r2SCAN gives orthorhombic SrYPtGa (space group Amm2) a crystal density of 7.005 g/cm3, a nearest-neighbor distance averaged over all atoms of 2.830 Å, an a-axis lattice constant of 4.007 Å, a b of 4.111 Å, a cell length c of 12.70 Å and an average distance from the Sr site to its 7 nearest neighbors of 3.339 Å.